Calculated properties

r2SCAN run on orthorhombic Ag3NaO2 (space group Ibam) finished: static k value = 8
r2SCAN run on monoclinic ordered Ga0.5Al0.5PO4 (space group C2) finished: static k value = 4
r2SCAN and r2SCAN+rVV10 run on CaCl2-type Br2Ca (space group Pnnm) finished: static k value = 7
r2SCAN+U and HSE06 run on tetragonal As2FeO8Y (space group I-4m2) finished: static k value = 28